Computed values

According to PBEsol, Co substituting for Mn in SrMnF5 (C2/c) (1 in 4) (remark: not the ground state; doubtful: the moment doesn't fit the electron count, so bands are partly filled on this k-mesh) has a total spin moment per cell of 15.04 μB and a largest local spin magnetic moment μ$_{spin}$ of 3.205 μB. According to HSE06, N on the O site (site 1 of 4) in ordered CuGa$_{0.75}$Al$_{0.25}$O$_2$ (P$\bar{3}$m1, trigonal) (N doping level: 3.12%) (remark: doubtful) has a total spin moment per cell of 0.500 μB and a largest local spin magnetic moment μ$_{spin}$ of 0.160 μB. At the r2SCAN level, Sb on the W site in Ba$_3$W$_2$O$_9$ (R$\bar{3}$c, rhombohedral) (1 out of 4) shows a total spin moment per cell of 1 μB and a largest local spin magnetic moment μ$_{spin}$ of 0.151 μB. At the PBEsol level, Ti substituting for Gd in hexagonal Gd2O3 (P-3m1) (1 in 12) shows a total spin moment per cell of 76 μB and a largest local spin magnetic moment μ$_{spin}$ of 6.751 μB.